- CsRbHfCl6 in F-43m: r²SCAN+D3(BJ)-ATM (remark: doubtful) conduction-band effective mass 1.78 mₑ
- rock salt MgO: PBEsol+D3(BJ) theoretical VBM–CBM gap 4.69 eV; vs observed: band gap = 7.8 eV (rock-salt, approximate)
- MgCd4O5 in I4/m, biaxially strained by +2% in the (100) plane, cell otherwise fixed: DFT-PBEsol minimum optical phonon frequency ω_min at the Γ point (imaginary modes negative) -39.40 cm-1
- CuSc2O in R3m, -3% biaxial strain in the (0001) plane: DFT-HSE06 (remark: without LO-TO splitting) highest-frequency Γ mode without LO–TO splitting 391 cm-1
- inverse Heusler Mn2RuSn in F-43m, on the lattice of Mn2FeSn: DFT-r2SCAN magnetic moment 2.00 μB per atom
- Ti2Pd2GeSi in R3m, +2.4% biaxial strain in the (0001) plane: HSEsol theoretical VBM–CBM gap 0.82 eV
- Ir2MnGa in P4/mmm, cell parameters taken from Ir2ZnGa: mBEEF magnetic moment 1.06 μB per atom
- CaPbWO6 in P312: DFT-PBEsol C33 90.27 GPa, C44 32.83 GPa, Poisson's ratio (Hill) 0.331, aggregate compressional wave velocity V_P 4.432 km/s, transverse elastic wave velocity in the polycrystal 2.230 km/s, elastic-constant Debye temperature T_D 309.6 K
- BeB2C2 in Pnnm: DFT-r2SCAN E_f -0.05 eV per atom
- Ta3W5 in Pmm2: DFT-HSE06 DOS within ~0.2 eV of E_F 0.635 states/eV per atom
- TaB2F8 in C2/m: DFT-r2SCAN DOS within ~0.4 eV of E_F 0.423 states/eV per atom
- CsLiSnBr4Cl2 in C2: DFT-HSE06 volume per atom 36.6 Å^3/atom
- Ti2N in P-3m1: PET-OMat-S (machine-learned potential) (remark: doubtful: the cell is unstable against strain in DFT) C44 33.38 GPa, Poisson's ratio (Hill) 0.332, aggregate compressional wave velocity V_P 7.079 km/s, transverse elastic wave velocity in the polycrystal 3.547 km/s, elastic-constant Debye temperature T_D 510.4 K
- RbSnAs in R3m: MACE-MPA-0 (machine-learned potential) (remark: without LO-TO splitting) highest-frequency Γ mode without LO–TO splitting 180 cm-1
- Zn4Se2STe in I-42m: HISS+SOC theoretical VBM–CBM gap 2.68 eV
- Mo2TiSi3 in Amm2, uniaxially strained by +1.5% along [010]: DFT-HSE06 (remark: without LO-TO splitting) highest-frequency Γ mode without LO–TO splitting 409 cm-1
- Cs4BeSb2 in R-3m: DFT-r2SCAN calculated density 3.656 g/cm³, average nearest-neighbour interatomic distance 3.176 Å, unit-cell parameter a 6.467 Å, unit-cell parameter c 29.50 Å, average distance from the Sb site to its first coordination shell 2.274 Å
- Ga2B4As3Sb3 in P3m1, biaxially strained by +2% in the (0001) plane, cell otherwise fixed: DFT-PBEsol (remark: doubtful: the gap is so narrow that the bands may be crossed or inverted) theoretical VBM–CBM gap 0.02 eV
- MAX-phase Ta2GaC, (0001)-plane biaxial strain: +1.2%: DFT-r2SCAN minimum optical phonon frequency ω_min at the Γ point (imaginary modes negative) 64.10 cm-1
- PbSi7C8 in F-43m: PET-OMAD-S (machine-learned potential) (remark: without LO-TO splitting) highest-frequency Γ mode without LO–TO splitting 815 cm-1
- Cr4C5 in I4/m: DFT-r2SCAN E_f 0.52 eV per atom
- LuGaF6 in R-3: DD-RSH-CAM theoretical E_g^dir 13.70 eV
- KBe2BO3F2 in R32, (10-10)-plane biaxial strain: -1.5%: DFT-r2SCAN unit-cell parameter c 18.25 Å, calculated density 2.500 g/cm³, average nearest-neighbour interatomic distance 1.582 Å, shortest F nearest-neighbour distance 1.518 Å, longest F–X distance (X = first-shell neighbor) 1.518 Å, ε_zz (z normal to the (10-10) plane) 0.577 %; vs observed: unstrained KBe2BO3F2 (R32): a = 4.427, c = 18.744 Å, density = 2.41 g/cm³ (single crystal)
- Mg2IrSi2 in P4/mbm: DFT-PBEsol volume per atom 16.0 Å^3/atom
- Ba2Cd2As2O in I4/mmm: DFT-PBEsol bulk modulus 47 GPa
- LaIBr2 in Cmc21, uniaxially strained by -1% along [100]: HSE06+D3(BJ) theoretical VBM–CBM gap 3.38 eV
- HfTiC2 in Pmmn: PET-OMAD-S (machine-learned potential) E_f -0.92 eV per atom
- NaGaSTe in Cc: DFT-r2SCAN low-frequency dielectric constant 9.5
- PbZn3STe3 in R3m: DFT (LDA) volume per atom 28.0 Å^3/atom
- VMo2 in C2/m: MS-B86bl DOS within ~0.2 eV of E_F 0.550 states/eV per atom
- AuPS2 in Pm: rVV10 minimum optical phonon frequency ω_min at the Γ point (imaginary modes negative) 91.44 cm-1
- Ag2CdSiS4 in Pmn21, (010)-plane biaxial strain: -0.8%: PBEsol+D3 volume per atom 20.9 Å^3/atom